AlN(0001), with NH2 on three in four of the top Al atoms and NH3 on the rest, carrying the product of Mo(MeCp)(CO)2(NO) → Mo(MeCp)(CO)(NO)* + CO, reaction Mo(MeCp)(CO)(NO)* + H2 → Mo(MeCp)(CO)(NO)(H2) (which leaves the surface), surface cell area 1.00 nm², p = 10 Pa
functional: transition-state theory on HSE06-D3(BJ)//r2SCAN+rVV10
remark: not checked against measurements; the polar slab has an unscreened field
log10 of the net rate per site in s⁻¹ at 150 °C, ignoring competing reactions: -6.4
log10 of the net rate per site in s⁻¹ at 250 °C, ignoring competing reactions: -4.4
log10 of the net rate per site in s⁻¹ at 350 °C, ignoring competing reactions: -3.1
log10 of the net rate per site in s⁻¹ at 450 °C, ignoring competing reactions: -2.2

amorphous HfO2 with 6.7 OH per nm², reaction HfI4 → HfI4* (between the inhibitors) at a full inhibitor layer of (dimethylamino)trimethylsilane (bound by SiMe3(NMe2) + H* → SiC3H9* + C2H7N; 2.5 per nm²), less one molecule per cell,, 1.19 nm² cell, gas at 10 Pa
functional: transition-state theory on ωB97M-V//r2SCAN+rVV10
remark: not checked against measurements; a higher saddle may lie on the way; a lower path may exist; from a constrained structure, not a true saddle; one patch of a glass that a learned potential made; the top may be a constrained point on the way into the layer; with estimated vibrations
log10 of the net rate per site in s⁻¹ at 150 °C, ignoring competing reactions: -2.9
log10 of the net rate per site in s⁻¹ at 250 °C, ignoring competing reactions: 0.0
log10 of the net rate per site in s⁻¹ at 350 °C, ignoring competing reactions: 2.0

hydroxylated rutile SnO2(110), with 4.7 terminal OH and 4.7 bridging OH per nm², reaction O-H* + RuO4 → O-RuO3(OH)*, 1.29 nm² cell, gas at 10 Pa
functional: transition-state theory on r2SCAN+rVV10
remark: this method missed its lab check on sticking probabilities; includes a surface proton's move; sensitive to the slab's thickness; the product can fall back, so it assumes a further step that takes 1 s; the product is barely a minimum
log10 of the net rate per site in s⁻¹ at 150 °C, ignoring competing reactions: -19.9
log10 of the net rate per site in s⁻¹ at 250 °C, ignoring competing reactions: -18.6
log10 of the net rate per site in s⁻¹ at 350 °C, ignoring competing reactions: -17.6
log10 of the net rate per site in s⁻¹ at 450 °C, ignoring competing reactions: -17.0

clean tungsten (110) surface, reaction Hf(NO3)4 → HfN4O12* (with its ring open) at a full inhibitor layer of acetic acid (bound by AcOH → C2H3O2* + ½ H2; 7.4 per nm²), surface cell area 1.48 nm², p = 10 Pa
functional: transition-state theory on optB88-vdW//r2SCAN+rVV10
remark: not checked against measurements; from a constrained structure, not a true saddle; its electronic state is in doubt; other bonds change too; the adsorbed precursor is ionized, so this holds only at about one per cell; the inhibitors move aside, over an unknown barrier; the top may be a constrained point on the way into the layer; with estimated vibrations
log10 of the net rate per site in s⁻¹ at 150 °C, ignoring competing reactions: -10.0
log10 of the net rate per site in s⁻¹ at 250 °C, ignoring competing reactions: -8.7
log10 of the net rate per site in s⁻¹ at 350 °C, ignoring competing reactions: -7.7

amorphous SiO$_2$ with 4.1 OH per nm² after the reaction O-H* + CoCp(CO)2 → O-Co(CO)$_2$* + CpH, reaction Co(CO)2* + H2 → CoH(CO)2* + H* (with that H on an atom that held the fragment), surface cell area 1.45 nm², p = 10 Pa
functional: transition-state theory on r2SCAN+rVV10
remark: not checked against measurements; a higher saddle may lie on the way; a lower path may exist; one patch of a glass that a learned potential made; other bonds change too; the precursor's own reaction is doubtful; the product can fall back, so it assumes a further step that takes 1 s; the slab has a lower form; with estimated vibrations
log10 of the net rate per site in s⁻¹ at 150 °C, ignoring competing reactions: -13.3
log10 of the net rate per site in s⁻¹ at 250 °C, ignoring competing reactions: -12.7
log10 of the net rate per site in s⁻¹ at 350 °C, ignoring competing reactions: -12.3
log10 of the net rate per site in s⁻¹ at 450 °C, ignoring competing reactions: -12.0

amorphous-like RuO$_2$ layer on Ru(0001) with 3.8 surface OH per nm² (modelling Ru's native oxide), reaction O-H* + Hf(NMe2)4 → O-Hf(NMe2)3* + HNMe2 (Hf(NMe2)4 = tetrakis(dimethylamido)hafnium) at a full inhibitor layer of 3-hexyne (bound by hexyne → C6H10*; 0.6 per nm²), surface cell area 1.57 nm², p = 10 Pa
functional: transition-state theory on r2SCAN+rVV10
remark: not checked against measurements; an unconfirmed saddle; one patch of a glass that a learned potential made; the separated products may be too high; with estimated vibrations
log10 of the net rate per site in s⁻¹ at 150 °C, ignoring competing reactions: 4.1
log10 of the net rate per site in s⁻¹ at 250 °C, ignoring competing reactions: 4.1
log10 of the net rate per site in s⁻¹ at 350 °C, ignoring competing reactions: 4.0

OH/H-terminated Si(100)-(2×1) (one of each per dimer, all OH on the same side of the dimer row), reaction Si-H* + RuCp2 → Si-Ru(C5H5)* + CpH (with further changes of bonds; RuCp2 = bis(cyclopentadienyl)ruthenium), surface cell area 1.18 nm², p = 10 Pa
functional: transition-state theory on r2SCAN+rVV10
remark: this method missed its lab check on sticking probabilities; other bonds change too
log10 of the net rate per site in s⁻¹ at 150 °C, ignoring competing reactions: -18.2
log10 of the net rate per site in s⁻¹ at 250 °C, ignoring competing reactions: -14.5
log10 of the net rate per site in s⁻¹ at 350 °C, ignoring competing reactions: -12.0
log10 of the net rate per site in s⁻¹ at 450 °C, ignoring competing reactions: -10.2

wurtzite-type CoO(0001) surface with a bridging OH coverage of 5.7 nm⁻² (model of the native oxide of Co), reaction C6H11O* + H2 → C6H12O + H* at a full inhibitor layer of 3-hexyne (bound by hexyne + H* → C6H11*; 2.8 per nm²), surface cell area 1.40 nm², p = 10 Pa
functional: transition-state theory on rev-vdW-DF2//r2SCAN+rVV10
remark: r2SCAN+rVV10 missed its lab check on layers' densities and losses; this method nearly closes the oxide's gap
log10 of the net rate per site in s⁻¹ at 150 °C, ignoring competing reactions: -9.4
log10 of the net rate per site in s⁻¹ at 250 °C, ignoring competing reactions: -6.7
log10 of the net rate per site in s⁻¹ at 350 °C, ignoring competing reactions: -5.2
log10 of the net rate per site in s⁻¹ at 450 °C, ignoring competing reactions: -4.2

β-Si$_3$N$_4$(0001) terminated with 6.0 Cl/nm² and 6.0 NH/nm², reaction HfCl4 → HfCl4 (which only trades Cl with the surface, and is left with no bond to it), surface cell area 1.50 nm², p = 10 Pa
functional: transition-state theory on HSE06-D3(BJ)//r2SCAN+rVV10
remark: r2SCAN+rVV10 missed its lab check on sticking probabilities; a product has no bond to the surface, and might desorb; the product can fall back, so it assumes a further step that takes 1 s
log10 of the net rate per site in s⁻¹ at 150 °C, ignoring competing reactions: -16.1
log10 of the net rate per site in s⁻¹ at 250 °C, ignoring competing reactions: -13.1
log10 of the net rate per site in s⁻¹ at 350 °C, ignoring competing reactions: -11.1
log10 of the net rate per site in s⁻¹ at 450 °C, ignoring competing reactions: -9.9

hydroxylated monoclinic ZrO2(-111), with 4.5 bridging OH per nm², carrying the product of O-H* + Mo(NMe2)4 → O-Mo(NMe2)3* + HNMe2, reaction Mo(NMe2)3* + H2 → MoH(NMe2)2* + HNMe2 (with further changes of bonds), 1.33 nm² cell, gas at 10 Pa
functional: transition-state theory on r2SCAN+rVV10
remark: not checked against measurements; a barrierless path may exist; a bond of the adsorbed molecule is much longer than in the gas; a structure isn't fully relaxed; includes a rearrangement of the surface; other bonds change too; the precursor's own reaction is doubtful
log10 of the net rate per site in s⁻¹ at 150 °C, ignoring competing reactions: -7.0
log10 of the net rate per site in s⁻¹ at 250 °C, ignoring competing reactions: -5.2
log10 of the net rate per site in s⁻¹ at 350 °C, ignoring competing reactions: -4.1
log10 of the net rate per site in s⁻¹ at 450 °C, ignoring competing reactions: -3.2

bare TiN(100), reaction Mo(CO)6 → Mo(CO)5* + CO* at a full inhibitor layer of hexanethiol (bound by HexSH → C6H13S* + ½ H2; 5.6 per nm²), 1.78 nm² cell, gas at 10 Pa
functional: transition-state theory on optB88-vdW//r2SCAN+rVV10
remark: not checked against measurements; from a constrained structure, not a true saddle; its electronic state is in doubt; the final products' energy is unknown; with estimated vibrations
log10 of the net rate per site in s⁻¹ at 150 °C, ignoring competing reactions: -100.1
log10 of the net rate per site in s⁻¹ at 250 °C, ignoring competing reactions: -81.3
log10 of the net rate per site in s⁻¹ at 350 °C, ignoring competing reactions: -68.6

clean ruthenium (0001) surface, reaction Hf(MeCp)2Me2 → C14H19Hf* + H* (by C-H scission; Hf(MeCp)2Me2 = dimethylbis(methylcyclopentadienyl)hafnium) at a full inhibitor layer of aniline (bound by aniline → C6H6N* + ½ H2; 1.9 per nm²), surface cell area 1.57 nm², p = 10 Pa
functional: transition-state theory on rev-vdW-DF2//r2SCAN+rVV10
remark: not checked against measurements; assumes that the H is carried off; with estimated vibrations
log10 of the net rate per site in s⁻¹ at 150 °C, ignoring competing reactions: 3.9
log10 of the net rate per site in s⁻¹ at 250 °C, ignoring competing reactions: 2.9
log10 of the net rate per site in s⁻¹ at 350 °C, ignoring competing reactions: 1.9

bare Cu(111), reaction [C4H3S]* + Ru(tmm)(CO)3 → [C4H3S]Ru(tmm)(CO)2* + CO (Ru(tmm)(CO)3 = tricarbonyl(trimethylenemethane)ruthenium) at a full inhibitor layer of thiophene (bound by thiophene → C4H3S* + ½ H2; 4.7 per nm²), 1.48 nm² cell, gas at 10 Pa
functional: transition-state theory on r2SCAN+rVV10
remark: not checked against measurements; a higher saddle may lie on the way; from a constrained structure, not a true saddle; other bonds change too; the constraint may raise the top; with estimated vibrations
log10 of the net rate per site in s⁻¹ at 150 °C, ignoring competing reactions: -21.8
log10 of the net rate per site in s⁻¹ at 250 °C, ignoring competing reactions: -17.9
log10 of the net rate per site in s⁻¹ at 350 °C, ignoring competing reactions: -15.1

clean cobalt (0001) surface, reaction Ru(tmm)(CO)3 → Ru(tmm)(CO)2* + CO* (Ru(tmm)(CO)3 = tricarbonyl(trimethylenemethane)ruthenium) at a full inhibitor layer of butylphosphonic acid (bound by BuPO3H2 → PC4H10O3* + ½ H2; 5.4 per nm²), surface cell area 1.47 nm², p = 10 Pa
functional: transition-state theory on rev-vdW-DF2//r2SCAN+rVV10
remark: not checked against measurements; a surface atom is drawn up, over an unknown barrier; from a constrained structure, not a true saddle; the final products' energy is unknown; with estimated vibrations
log10 of the net rate per site in s⁻¹ at 150 °C, ignoring competing reactions: -51.8
log10 of the net rate per site in s⁻¹ at 250 °C, ignoring competing reactions: -42.1
log10 of the net rate per site in s⁻¹ at 350 °C, ignoring competing reactions: -35.5

amorphous MoO$_3$ slab with a surface OH density of 4.1 per nm², modeling the native oxide on molybdenum, reaction O-H* + Ru(EtCp)2 → O-Ru(EtCp)* + EtCpH (Ru(EtCp)2 = bis(ethylcyclopentadienyl)ruthenium) at a full inhibitor layer of aniline (bound by aniline + OH* → C6H6N* + H2O; 2.7 per nm²), surface cell area 1.46 nm², p = 10 Pa
functional: transition-state theory on r2SCAN+rVV10
remark: not checked against measurements; a higher saddle may lie on the way; a surface atom is drawn up, over an unknown barrier; no saddle was found; one patch of a glass that a learned potential made; the products lie above the transition state; with estimated vibrations
log10 of the net rate per site in s⁻¹ at 150 °C, ignoring competing reactions: -16.0
log10 of the net rate per site in s⁻¹ at 250 °C, ignoring competing reactions: -12.1
log10 of the net rate per site in s⁻¹ at 350 °C, ignoring competing reactions: -9.4

clean molybdenum (110) surface, reaction 2 SiC4H11O3* → Si2C4H13O6* + C4H9* at a full inhibitor layer of butyltrihydroxysilane (bound by Si(nBu)(OH)3 → SiC4H11O3* + ½ H2; 5.2 per nm²), slab cell with a surface area of 1.54 nm²
functional: transition-state theory on optB88-vdW//r2SCAN+rVV10
remark: r2SCAN+rVV10 missed its lab check on layers' densities and losses; from a constrained structure, not a true saddle; other bonds change too; the product can fall back, so it assumes a further step that takes 1 s; the products may lie far above their lowest places; with estimated vibrations
log10 of the net rate per site in s⁻¹ at 150 °C, ignoring competing reactions: -25.4
log10 of the net rate per site in s⁻¹ at 250 °C, ignoring competing reactions: -20.5
log10 of the net rate per site in s⁻¹ at 350 °C, ignoring competing reactions: -17.2
log10 of the net rate per site in s⁻¹ at 450 °C, ignoring competing reactions: -14.9